1. Hf2Co3NiSi4 in P-4m2, Ta substituting for Hf, 1 in 8: r²SCAN (remark: doubtful: it includes the strain energy of another functional's geometry) substitution energy E_sub 1.39 eV
2. Co6Cu in C2/m, Ru substituting for Co (next to 10 Co and 2 Cu), 1 in 30: GGA-PBEsol substitution energy E_sub 0.70 eV
3. Mg3Ga13 in Amm2, Al substituting for Ga (site 3 of 7), 1 in 26: r²SCAN substitution energy E_sub 0.04 eV
4. alpha′-Ga2S3 in Cc, Li_Ga center (site 1 of 2), 1 in 24: r²SCAN substitution energy E_sub 1.34 eV
5. α2-Ti3Al, Cr_Al center, 1 in 6: GGA-PBEsol substitution energy E_sub 2.08 eV
6. Ba2Ru7O18 in P-1, Au_Ru center (site 4 of 4), 1 in 7: GGA-PBEsol (remark: doubtful) substitution energy E_sub 3.46 eV
7. VMnCoSi in F-43m, Nb_V center, 1 in 8: BEEF-vdW (remark: doubtful: it includes the strain energy of another functional's geometry) substitution energy E_sub 0.60 eV
8. Mg2Mo3O8 in P63mc, Sr substituting for Mo, 1 in 6: HSE (remark: doubtful: it includes the strain energy of another functional's geometry) substitution energy E_sub 1.64 eV
9. MgGa2Te4 in I-4, Ca_Mg center, 1 in 5: GGA-PBEsol substitution energy E_sub -0.78 eV
10. Ra2TeF2 in I4/mmm, As_Te center, 1 in 5: r²SCAN (remark: doubtful: the cell's symmetry or starting geometry may have kept it from a lower structure) substitution energy E_sub 2.72 eV
11. Hf2V3Fe in R-3m, Zr_Hf center, 1 in 8: HSE (remark: doubtful: it includes the strain energy of another functional's geometry) substitution energy E_sub 0.14 eV
12. YCrPt6 in P4/mmm, Au_Pt center (next to 8 Pt and 4 Y), 1 in 24: MACE-MPA-0 (machine-learned potential) substitution energy E_sub 0.61 eV
13. AsSe2 in C2/m, S_Se center (site 3 of 4), 1 in 24: r2SCAN+D3(BJ) substitution energy E_sub -0.04 eV
14. Nb2AsP in C2, Zr_Nb center (site 3 of 5), 1 in 16: PET-OMAD-S (machine-learned potential) substitution energy E_sub -0.60 eV
15. Hf3S4Se2, Y_Hf center in a sheet, 1 in 12: r2SCAN+D3(BJ) (remark: doubtful) substitution energy E_sub 0.17 eV
16. tetragonal Nb4N3, Fe_Nb center (5-fold site), 1 in 20: PET-OMat-S (machine-learned potential) substitution energy E_sub 1.86 eV
17. Bi4Si3O12 in I-43d, Be_Si center, 1 in 6: GGA-PBEsol (remark: doubtful) substitution energy E_sub 5.53 eV
18. 4H-SnS2, As_Sn center, 1 in 8: r2SCAN+rVV10 substitution energy E_sub 1.93 eV
19. monoclinic Ba2BiTaO6, Ru_Ta center, 1 in 4: GGA-PBEsol substitution energy E_sub 7.21 eV
20. ScMnNi4 in F-43m, Li_Ni center, 1 in 16: vdW-DF2 (remark: doubtful: it includes the strain energy of another functional's geometry) substitution energy E_sub 0.30 eV
21. Pd5Au6 in C2/m, Pt_Pd center (next to 6 Au and 6 Pd), 1 in 15: r2SCAN+SOC (remark: doubtful: it includes the strain energy of another functional's geometry) substitution energy E_sub 0.15 eV
22. Sc3PdNi2 in P4/mmm, Co_Ni center, 1 in 8: HSE substitution energy E_sub 0.78 eV
23. VSe in Cmcm, Na_V center, 1 in 16: r²SCAN substitution energy E_sub 0.04 eV
24. Zr3O in P6322, Pb substituting for Zr, 1 in 18: BEEF-vdW (remark: doubtful: it includes the strain energy of another functional's geometry) substitution energy E_sub 1.19 eV
25. Al5N3O3 in Pmm2, P_O center (2-fold site), 1 in 12: r2SCAN+D3(BJ) substitution energy E_sub 6.12 eV
26. MoVSe2Te2 in P3m1, Ga_Mo center, 1 in 4: rVV10 substitution energy E_sub 2.36 eV
27. FeAs4 in C2/m, Se_As center (next to 3 As and 1 Fe), 1 in 24: GGA-PBEsol substitution energy E_sub 0.43 eV
28. NaBS2 in R-3c, Se_S center (2-fold site), 1 in 24: r²SCAN substitution energy E_sub 0.69 eV
29. La3Pt8Ni in R-3m, Zr substituting for La (20-fold site), 1 in 12: r2SCAN+SOC (remark: doubtful: it includes the strain energy of another functional's geometry) substitution energy E_sub 1.94 eV
30. Ca3IrIn3Ge2 in P31m, As_Ge center, 1 in 6: r²SCAN substitution energy E_sub -1.23 eV
31. In6GaP4As3 in Cm, S_As center (next to 4 In), 1 in 9: GGA-PBEsol substitution energy E_sub -0.15 eV
32. BaLaO in P4/nmm, C_O center, 1 in 8: HSE substitution energy E_sub 5.71 eV